Computed values

Crystal & Space group & Case & Theory & Mean outward shift of the defect site's first shell of neighbours [Å] & Largest shift of a host atom [Å] \\
\hline
Pd$_3$InAs & P1, triclinic & V$_{In}^{0}$ (site 1 of 2), supercell of 30 atoms & DFT (PBEsol) & -0.118 & 0.390 \\
Pb5CdSe3Te3 & P3m1 & neutral Te vacancy (site 1 of 3), 36-atom cell & hybrid DFT (HSE06) & -0.141 & 0.375 \\